Simulation summary

DFT-r2SCAN gives hexagonal Mg1 Y1 Zn1 in P6$_3$/mmc, #194 a maximum ρλ over the transport axes of 15.9 ×10⁻¹⁶ Ω m².

r2SCAN+rVV10 shifted to the HSE06 gap predicts that monoclinic C$_6$H$_{18}$SSi$_2$ in C2/c, #15 has a refractive index at 589 nm for light polarized nearly perpendicular to the ab plane of 1.61, a n (E ∥ b, λ = 589 nm) of 1.64 and a n (λ = 589 nm, E at 5° to a) of 1.68.

DFT-r2SCAN predicts that TbH2 in Fm-3m has an unscreened intraband plasma energy of 4.76 eV, a lowest volume plasmon energy E$_p$ of 1.68 eV, an interband threshold energy E$_{ib}$ of 2.10 eV, a width of the transparency window above the plasmon of 0.42 eV, a solar absorptance at zero transmittance of 49 % and a T$_{vis}$ of a 10 nm film of 73 %.

DFT-r2SCAN gives Y3Mg2TiS8 in R-3m an effective mass of electrons of 1.00 mₑ.

r2SCAN+rVV10 predicts that triclinic F13 Nb2 in P$\bar{1}$, #2 has a T$_{CW}$ of 0.57 K.

DFT-r2SCAN gives hexagonal As1 N2 P1 Ti4 in P$\bar{6}$m2, #187 an average QTAIM charge of Ti of 1.60 e, an average QTAIM charge of As of -1.24 e, an average QTAIM charge of P of -1.39 e and an average QTAIM charge of N of -1.88 e.

DFT-r2SCAN predicts that monoclinic Si4 Ta3 Ti2 in P2$_1$/c, #14 has a ħω_p of 3.11 eV, a square root of the mean-square Fermi velocity of 4.08 ×10⁵ m/s, a ρ$_0$ × λ of 21.8 ×10⁻¹⁶ Ω m², a min. plasma freq. of 2.94 eV, a largest intraband plasma frequency of 3.22 eV and a figure of merit ρλ along the optimal transport axis of 20.3 ×10⁻¹⁶ Ω m².

r2SCAN+rVV10 gives monoclinic Ba3 P4 Sn2 in P2$_1$/c, #14 a Bader volume averaged over Ba sites of 28.6 Å^3, a Bader volume averaged over Sn sites of 24.2 Å^3 and a Bader volume averaged over P sites of 35.5 Å^3.

DFT-r2SCAN gives Sr3Mg6In5 in Immm an unscreened intraband plasma energy of 3.42 eV, a minimum unscreened plasma energy over polarizations of 2.40 eV, a lowest volume plasmon energy E$_p$ of 10.83 eV, a Q$_{LSP}$ (−ε′/ε″) at 633 nm of 0.38, a solar absorptance at zero transmittance of 36 % and a T$_{vis}$ of a 10 nm film of 19 %.

r2SCAN+rVV10 gives monoclinic Sc1 Sn1 Te3 in P2$_1$/m, #11 an electron occupation of the 3d subshell per scandium atom of 1.7, a scandium 3d band centre (filled states only, Fermi level at zero) of -2.00 eV, an electron occupation of the 5s subshell per tin atom of 1.7, a tin 5s band centre (filled states only, Fermi level at zero) of -6.55 eV, an electron occupation of the 5p subshell per tin atom of 2.1 and an electron occupation of the 5s subshell per tellurium atom of 1.8.

DFT-r2SCAN predicts that LiGaW2O8 in P2/c has a Bader volume averaged over Li sites of 3.2 Å^3, a Bader volume averaged over Ga sites of 7.0 Å^3, a Bader volume averaged over W sites of 8.9 Å^3 and a Bader volume averaged over O sites of 12.6 Å^3.

DFT-r2SCAN predicts that VW3Mo4 in Pmmm has an unscreened intraband plasma energy of 7.34 eV, a minimum unscreened plasma energy over polarizations of 7.27 eV, a lowest volume plasmon energy E$_p$ of 15.69 eV, a Q$_{LSP}$ (−ε′/ε″) at 633 nm of 0.03, a solar absorptance at zero transmittance of 36 % and a T$_{vis}$ of a 10 nm film of 17 %.